Calculated properties

r²SCAN with HSE06 band edges predicts that C replacing N in gamma-germanium nitride [Fd$\bar{3}$m, cubic] (in equilibrium with the host's decomposition products) has a formation energy with the Fermi level at midgap of 2.96 eV. r²SCAN with HSE06 band edges predicts that O replacing Se in Pt$_2$Se$_3$Tl [P$\bar{3}$m1, trigonal] (under the most favorable growth conditions for the defect) has a formation energy with the Fermi level at midgap of 0.83 eV. r²SCAN with HSE06 band edges predicts that interstitial Ga in luzonite-type InGa3P4 [P-43m] (in the growth that favours it most) (remark: further charges may be stable) has a formation energy with the Fermi level at midgap of 3.34 eV. r²SCAN with HSE06 band edges predicts that Be replacing B in B$_4$O$_{11}$Sc$_2$Sr$_2$ [P$\bar{1}$, triclinic] (Wyckoff position 2i (0.15, 0.84, 0.9), at the chemical potential limit that most favours the defect) (remark: further charges may be stable) has a formation energy with the Fermi level at midgap of 0.14 eV. r²SCAN with HSE06 band edges predicts that N replacing As in wurtzite gallium arsenide (under the most favorable growth conditions for the defect) has a formation energy with the Fermi level at midgap of 1.65 eV. r²SCAN+rVV10 with HSE06 band edges predicts that Zr replacing Sc in Na$_3$NdSc$_2$Te$_6$ [C2/m, monoclinic] (under the most favorable growth conditions for the defect) has a formation energy with the Fermi level at midgap of -0.08 eV. r²SCAN with HSE06 band edges gives C replacing O in Ca$_4$O$_{19}$P$_6$ [P$\bar{1}$, triclinic] (Wyckoff position 2i (0.39, 0.73, 0.72), at the chemical potential limit that most favours the defect) a formation energy with the Fermi level at midgap of 3.08 eV. r²SCAN+rVV10 with HSE06 band edges predicts that O on Cl's site in Cs2NaErCl6 [Fm-3m] (in the growth that favours it most) has a formation energy with the Fermi level at midgap of 1.30 eV. r²SCAN with HSE06 band edges predicts that an Ag monovacancy in Ag$_3$F$_7$Hf [Cm, monoclinic] (Wyckoff site 4b, x = 0.01, y = 0.21, z = 0.6, growth conditions minimizing the defect formation energy) (remark: further charges may be stable) has a formation energy with the Fermi level at midgap of 0.05 eV. r²SCAN+rVV10 with HSE06 band edges predicts that Ag on Zn's site in AgZn2InTe4 [I-42m] (in the growth that favours it most) has a formation energy with the Fermi level at midgap of -0.01 eV. r²SCAN with HSE06 band edges gives a Hf monovacancy in Hf$_2$N$_2$O [P1, triclinic] (1a site at x = 0.53, y = 0.76, z = 0.72, growth conditions giving the lowest defect formation energy) a formation energy with the Fermi level at midgap of 6.54 eV. r²SCAN with HSE06 band edges gives Nd on Cd's site in Cd4OS3 [Pmn21] (site 4b at 0.23 0.68 0.0, in the growth that favours it most) a formation energy with the Fermi level at midgap of 0.96 eV.